{"compound": "bilayer of a-SiO2 on top of a-InGaZnO4", "system": "O atom (bonded to 1 Ga at 1.86 Å and 2 In at 2.15 to 2.34 Å; 2.8 Å from the defect's centre; 1.6 Å into the amorphous InGaZnO4 from the interface) at an O vacancy with added H (charge +1; 0.4 Å into the amorphous SiO2 from the interface) in a stack", "method": "r²SCAN ΔSCF on HSE06 geometries", "remark": "atoms' shifts narrowly missed their lab check; one small model of the interface", "core-level O 1s binding-energy shift (relative to the mean line inside the amorphous InGaZnO4 without the defect) [eV]": 0.14}
{"compound": "N in place of one Ta atom 0.9 Å below the N-terminated ε-TaN(10-11) surface", "system": "N relaxes off the site", "method": "rev-vdW-DF2", "remark": "this method missed its lab check on pure metals; metastable, as a structure with a displaced host atom lies over 1 eV lower", "substitution energy (N taken from gaseous NH3 minus 3/2 H2, Ta returned to solid Ta) [eV]": 4.11, "segregation energy (from the like site 3.3 Å deep, negative if this site is favored) [eV]": -1.81}
{"compound": "In-site Ti complexed with added H near the boundary between amorphous Al2O3 and the (001) face of bixbyite In2O3", "system": "3.7 Å into the bixbyite In2O3 from interface 1", "method": "HSE06", "remark": "one site in one model; one charge is only metastable; this method missed its lab check", "transition level above valence band of bixbyite In2O3 (+2/+1) [eV]": 2.99}
{"compound": "gaseous InMe2(CH2SiMe3)", "system": "name: dimethyl(trimethylsilylmethyl)indium", "method": "ωB97M-V//ωB97X-D3(BJ)", "C 2p share of the orbital emptied by vertical ionization [%]": 78, "In 5p share of the orbital emptied by vertical ionization [%]": 9, "root-mean-square radius of the orbital emptied by vertical ionization [Å]": 2.2}
{"compound": "Mo (molybdenum)", "space_group": "Im-3m", "system": "Mo-site Se at the energy barrier top for 1/2[11-1] shear on (112)", "method": "r2SCAN", "remark": "not checked against measurements", "segregation energy (on the site nearest the fault plane, negative if bound) [eV]": -1.400}
{"compound": "gaseous InI3 in the saturated vapor over solid In2I6", "system": "molecular crystal, space group P21/c, 2 formula units per primitive cell, hypothetical packing copied from the Ga analogue", "method": "r²SCAN+rVV10//rev-vdW-DF2", "remark": "the same calculation in rev-vdW-DF2 missed its lab check on differences between like compounds; melting and decomposition are ignored; the real compound may be bridged, and far less volatile", "mole fraction (at the temperature where the vapor pressure is 1 Torr)": 0.084}
{"compound": "dried amorphous SiO2, with strained, exposed Si and 1.4 free OH per nm²", "system": "reaction MoO2Cl2 → MoO2Cl2* (in which the surface's O-Si bond parts) at a full inhibitor layer of butanethiol (bound by BuSH → C4H9S* + H*; 0.7 per nm²), 1.45 nm² cell, gas at 10 Pa", "method": "transition-state theory on ωB97M-V//r²SCAN+rVV10", "remark": "not checked against measurements; an unconfirmed saddle; one patch of a glass that a learned potential made; the slab has a lower form; with estimated vibrations", "Arrhenius activation energy of the reaction from the adsorbed state (400 °C) [eV]": 0.23, "log10 of the rate constant of the reaction from the adsorbed state in s⁻¹ (400 °C)": 10.1, "log10 of the reverse rate constant in s⁻¹ (400 °C)": 6.0, "log10 of the forward rate per site in s⁻¹, ignoring the reverse reaction (400 °C)": 2.2}
{"compound": "low-density amorphous InGaZnO4 (5.24 g/cm³)", "system": "In atom (neighbours O at 2.02, 2.11, 2.11 and 2.19 Å; nearest metal Ga at 3.12 Å; 1.82 Å from the defect) at an O vacancy holding one H (charge 0; as H on metal; the missing O was bonded to 2 In and 1 Zn; nearest metals In at 1.8 Å, In at 1.9 Å, Zn at 2.2 Å, Zn at 2.5 Å and In at 3.5 Å)", "method": "HSE06 on r²SCAN geometries", "remark": "not checked against measurements; a learned potential made the glass; this method's Ga and In couplings were 30 to 70% too small in two measured radicals; the isotropic part lacks core polarization; this form is never the stable one in HSE06", "isotropic ¹¹⁵In hyperfine coupling [MHz]": 605, "principal ¹¹⁵In hyperfine value (smallest in size) [MHz]": 557, "principal ¹¹⁵In hyperfine value (middle in size) [MHz]": 563, "principal ¹¹⁵In hyperfine value (largest in size) [MHz]": 696}
{"compound": "substitutional K_Ba at the 180° domain boundary on (100) in tetragonal BaTiO3", "system": "with a and b clamped to SrTiO3, charge -1, defect at (0, 0, 0) of the non-polar parent's cell, one defect per 65 Å² of wall", "method": "HSE06 on r²SCAN+rVV10 geometries", "remark": "not checked against measurements; uncorrected for its images' field, which can attract the wall", "binding energy to the wall (positive if they attract) [eV]": 0.001, "size of its energy difference between the two domains [eV]": 0.000}
{"compound": "L11 PtCu", "method": "r2SCAN", "remark": "not checked against measurements", "electron-phonon coupling constant λ": 0.163, "transport electron-phonon coupling constant λ_tr (along a)": 0.177, "transport electron-phonon coupling constant λ_tr (along c)": 0.111, "logarithmic average phonon energy ω_log [meV]": 15.1}
{"compound": "gaseous ZrF3(NMe2)", "system": "name: (dimethylamido)trifluorozirconium", "method": "ωB97X-D3(BJ)", "Hirshfeld charge on the Zr atom [e]": 0.91, "Hirshfeld charge on each F atom [e]": -0.29, "Hirshfeld charge on the dimethylamido ligand [e]": -0.05}
{"compound": "bare Ru(0001) slab", "system": "F atom (bonded to 3 Ru of the surface; one of 3 alike) of reacted SF6 (split into F3S (on Ru) and 3 × F (on Ru)), coverage 0.99 per nm²", "method": "r²SCAN ΔSCF on r²SCAN+rVV10 geometries", "remark": "not checked against measurements; other products may be lower", "core-level F 1s binding-energy shift (relative to F bonded to S in gaseous SF6, after adding the adsorbate-free surface's work function) [eV]": -6.69, "initial-state part of the F 1s shift (relative to F bonded to S in gaseous SF6, after adding the adsorbate-free surface's work function) [eV]": -2.14, "final-state (screening) part of the F 1s shift (relative to F bonded to S in gaseous SF6, after adding the adsorbate-free surface's work function) [eV]": -4.55}